Calculated properties

A (110) thin film of ordered Hg0.5Zn0.5S (~8 Å thick, indexed on the ordered crystal's axes) was studied in DFT-r2SCAN, where its computed lowest direct bandgap equals 1.780 eV.
Within DFT-r2SCAN, CsRb3Au4O4 in Imm2 is found to have a Debye characteristic temperature from elastic data of 150.2 K.
The (110) facet of MgZr2Ti in P4/mmm (8.5 Å thick film) was studied in MACE-MPA-0 (machine-learned potential), where its E_surf equals 1.29 J m-2.
Within r2SCAN+SOC, a neutral palladium vacancy defect (Vac_Pd) (site 2 of 4) in Mg2TaPd9 in P4/mmm (24-atom cell, chemical potentials of the pure elements) (remark: doubtful: it includes the strain energy of another functional's geometry) is found to have a formation energy E_f of 1.30 eV.
The (100) facet of Ca6ZnGa in I4/mmm (13.1 Å thick film) was studied in SG4, where its computed electronic band gap equals 0.00 eV.
The (010) facet of CuP4 in P2_1/c (7.3 Å thick film) was studied in v2-sregTM, where its vacuum work function equals 5.15 eV.
An aluminum-on-boron substitution (Al_B) in SrPt2B in P3_212 (substituted fraction x = 1/9) was studied in mBEEF (remark: doubtful: it includes the strain energy of another functional's geometry), where its substitution energy equals -0.86 eV.
Within DFT-HSE06, Ti substituting for Ag (6-fold site) in Ag4TeO4S in P213 (1 in 16) is found to have a net spin magnetization integrated over the cell of 1 μ_B and a max. atomic spin moment m_s of 0.862 μ_B.
The (010) facet of Ag2SnSe3 in Imm2 (18.9 Å thick film) was studied in DFT-PBEsol, where its vacuum work function equals 5.00 eV.
The (101) facet of MoRu3Si2 in P4/mmm (11.0 Å thick film) was studied in r2SCAN+rVV10, where its vacuum work function equals 4.42 eV.
Within r2SCAN+rVV10+SOC, a bismuth-on-antimony substitution (Bi_Sb) in Zr5Sb3As in P6_3/mcm (substituted fraction x = 1/12) is found to have a N(E) within ~0.4 eV of E_F of 0.530 states/eV per atom.
The (110) facet of Sr2Ca in I4/mmm (14.5 Å thick film) was studied in r2SCAN+D4, where its E_surf equals 0.42 J m-2.